crystal, symmetry, system, method, remark, result
rhombohedral Sc3In3AlN7, "R3m, No. 160", -, HSE06 hybrid DFT, "doubtful: the step to a band edge, which was taken from another method's bands, may not hold here", computed band-gap energy 1.7 eV
orthorhombic MnCuPtAu, "Pmmm, No. 47", -, OFR2, -, computed band-gap energy 0.0 eV
tetragonal Mn4Al3Si, "P4/mmm, No. 123", -, SCAN+rVV10, -, net spin moment 1.0 Bohr magnetons per atom
Fe2CoPt2Ni, P4mm, -, r2SCAN meta-GGA, -, cell volume per atom 13 Å3/atom
orthorhombic Ra3SrSe4, "Cmmm, No. 65", -, DFT (PBEsol), -, computed smallest valence-to-conduction band gap at the same k-point 1.986 eV
LiTaOsSn, F-43m, -, r2SCAN meta-GGA, -, computed band-gap energy 0.8 eV
monoclinic ZrMoSi2, "P21/m, No. 11", -, DFT (PBEsol), -, enthalpy of formation -0.6 eV atom⁻¹
cubic AgCu, "Pm-3m, No. 221", -, OFR2, doubtful, mean carrier speed at the Fermi energy 10.62 10⁵ m/s
orthorhombic ScZnRhO4, "Imma, No. 74", +0.75% biaxial strain in the (100) plane, DFT (PBEsol), without LO-TO splitting, ω_max(Γ) 632 cm-1
orthorhombic ZrTiW, "Imma, No. 74", -, PBEsol+DMFT, -, largest persistent d-electron local moment in the paramagnet 0.147 μB; largest instantaneous d-shell moment m_inst 1.609 μB; mass enhancement m*/m 1.068
WMoRu2, P4/mmm, -, HSE06 hybrid DFT, doubtful: it includes the strain energy of another functional's geometry, enthalpy of formation 0.1 eV atom⁻¹
tetragonal AlB4N5, "I-4m2, No. 119", -0.75% biaxial strain in the (001) plane, DFT (PBEsol), -, computed band-gap energy 3.0 eV
tetragonal In2Si, "I4/mcm, No. 140", -, SevenNet-l3i5 (machine-learned potential), doubtful: it relaxed to a cell whose proportions differ from the given one's by over 8%, wavenumber of the lowest-lying optical phonon at the Brillouin zone centre (negative if imaginary) -110.8 cm-1
Hf2PdSb3, P-4m2, -, HISS, -, electronic density of states near the Fermi level (within about 0.2 eV) 0.303 states/eV per atom
TiTaNbIr, F-43m, -1% biaxial strain in the (001) plane, HSE06 hybrid DFT, without LO-TO splitting, ω_max(Γ) 264 cm-1
rhombohedral Na5Al2, "R-3m, No. 166", -, BEEF-vdW, -, electronic density of states near the Fermi level (within about 0.2 eV) 0.502 states/eV per atom